DFT results

Q: What does r2SCAN give for the (100) facet of γ-Bi₂Sn₂O₇?
A: The surface energy is 1.17 J/m².

Task: estimate the r2SCAN+rVV10 result for the (101) surface of In2SiTe [I-42d] (remark: may be polar).
Answer: surface energy 0.74 J/m²

Task: estimate the r2SCAN+rVV10 result for tetragonal Mg₅Sn₂ [P4₂/mnm].
Answer: bulk modulus 43 GPa

Q: What does r2SCAN give for the (221) facet of cubic Tb₃GaC [Pm3̄m]?
A: The surface energy is 1.34 J/m².